{"compound": "atomic F adlayer on the Al/Ni-terminated NiAl(110) surface", "system": "5.7 fluorine atoms per square nanometer", "method": "rev-vdW-DF2", "remark": "this method missed its lab check on pure metals", "per-F average adsorption energy relative to gaseous HF minus one-half gaseous H2, negative if exothermic [eV]": -1.11}
{"compound": "layer of atomic F on the Si/Ti-terminated C54-TiSi2(131) surface", "system": "axes a < b < c, 9.5 F atoms/nm²", "method": "rev-vdW-DF2", "remark": "this method missed its lab check on pure metals; metastable, as a structure with a displaced host atom lies lower", "per-F average adsorption energy relative to gaseous HF minus one-half gaseous H2, negative if exothermic [eV]": -1.36}